Os_1 on clean GaN(10$\bar{1}$0) by PBEsol (remark: the same calculation in r2SCAN+rVV10 missed its lab check on metal adatoms; the adatom is metastable, as it's lower once it enters or rearranges the surface; functionals disagree on its spin) => adsorption energy from the free atom (negative if bound) -4.441 eV
amorphous In-Ga-Zn oxide (In:Ga:Zn = 2:1:2), Ga atom (bonded to 5 O; 2.74 Å from the defect) at two interstitial H from a split H2 (charge 0; as one H on metal and a hydroxyl; the metals nearest to either H are In at 1.9 Å, Zn at 2.4 Å, Zn at 2.4 Å, Zn at 2.5 Å and Zn at 2.5 Å) by r²SCAN (remark: not checked against measurements; a learned potential made the glass; with the core hole its sign may differ) => initial-state Ga 1s binding-energy shift (relative to its element's mean in the defect-free film) -0.04 eV, initial-state Ga 1s binding-energy shift (relative to the same atom without the defect) -0.02 eV
reaction H$_2$O* + F* → HF* + OH* on Al/Cu-terminated η2-CuAl(001) (axes b < c < a) by RPBE//rev-vdW-DF2 (remark: a lower minimum lies just before the saddle) => activation barrier from the separately adsorbed reactants 1.13 eV
beta-gallia, complex formed by an Al-for-Ga substitution and a Ca-for-Ga substitution, charge -1, on the Ga site with 6 O at 1.94 to 2.07 Å, atom: Ca with 6 O at 2.16 to 2.32 Å, part of the defect by HSE06 ΔSCF on r2SCAN geometries (remark: such values missed their lab check, which had only other elements) => core-level Ca 2p binding-energy shift (relative to Ca on Ga's site at charge -1) 0.01 eV
ordered Hf$_{0.5}$Zr$_{0.5}$O$_2$ (space group Pc), complex formed by a F-for-O substitution and a W-for-Hf substitution, polar orthorhombic phase, Hf and Zr in alternate (001) planes, charge -1, spin 1, on the O site with 2 Hf and 1 Zr at a mean 2.11 Å, about C1 symmetry, nucleus: W with 5 O at 2.05 to 2.25 Å, 1 F at 2.32 Å and 1 Zr at 2.81 Å, part of the defect and with the most spin by HSE06 (remark: transition-metal guests' couplings missed their lab check; much of the isotropic part may be the PAW potential's error; the PAW potential made test molecules' isotropic parts too large; the orbital term is left out, and may be large; the isotropic part lacks core polarization; in a test radical the isotropic part was over 25% off the all-electron value) => principal ¹⁸³W hyperfine value (smallest in size) -136 MHz, principal ¹⁸³W hyperfine value (middle in size) -155 MHz, principal ¹⁸³W hyperfine value (largest in size) -163 MHz
4H-carborundum (space group P6$_3$mc), complex formed by a F-for-C substitution and a Sc-for-Si substitution, 4H polytype, charge 0, C1 but nearly Cs symmetry, atom: the defect's F, with 1 Si and 1 Sc as neighbours by r²SCAN => single-atom (Einstein) wavenumber (stiffest axis, with all other atoms held) 705 cm-1, single-atom (Einstein) wavenumber (middle axis, with all other atoms held) 283 cm-1, single-atom (Einstein) wavenumber (softest axis, with all other atoms held) 188 cm-1
diffusion of the pair of substitutional S and a vacancy on Al sites along the Σ11 (113)[1-10] symmetric tilt grain boundary in L12 Al3Sc by PBEsol (remark: not checked against measurements; a lower path may exist) => migration barrier (along [1-10]) 1.36 eV, migration barrier (along [33-2]) 1.71 eV, migration barrier in the easiest direction minus the bulk's 0.01 eV, migration barrier in the easiest direction minus the bulk's, plus the segregation energy -0.84 eV
a-GaZnO (Ga:Zn = 5:1), Ga atom (bonded to 4 O at 1.82 to 1.86 Å), defect-free, quenched sample 4 by LAK on r2SCAN geometries (remark: such values missed their lab check; a learned potential made the glass) => quadrupole coupling C_Q of ⁷¹Ga -13.0 MHz
N_3≡Si• centre close to the SiO$_2$/Si$_3$N$_4$ interface, 2.0 Å into the amorphous Si3N4 from interface 1, total charge +1, reaction: Si-H → bare Si + H on a nearby anion by HISS + transition-state theory with a kT/h prefactor (remark: one path at one site in one model; may include a change elsewhere in the stack; not checked against measurements) => log10 of the zero-point-corrected reverse rate per second (at 125 °C) 2.8, log10 of the zero-point-corrected reverse rate per second (at 400 °C) 7.1
gallium vacancy in the vicinity of the interface between a pseudomorphic Al$_{0.5}$Ga$_{0.5}$N layer and GaN(0001), 3.6 Å into the GaN from interface 1, the Ga face, (0001), of GaN against Al0.5Ga0.5N, at a site bonded to 4 N by HSE06 (remark: one site in one model; a broken-symmetry spin state; this method missed its lab check) => effective correlation energy U (charge 0) 0.69 eV
monoclinic HfO2 (space group P21/c), La on Hf's site next to interstitial H, charge +1, C1 symmetry, local vibrational mode: the highest of 2, mainly a stretch of O-H by RPBE at r2SCAN's lattice (remark: rough, as the stretch pulls hard on its neighbours) => harmonic wavenumber 3427 cm-1
the reaction CH3CH2OH* → CH3CHOH* + H* on Ru(0001) precovered with 1.3 dmpd per nm², 1.59 nm² cell, dmpd: 2,4-dimethylpentadienyl by RPBE//rev-vdW-DF2 (remark: any barrier to entering the layer is left out) => energy of the transition state relative to the gas-phase reactant 1.02 eV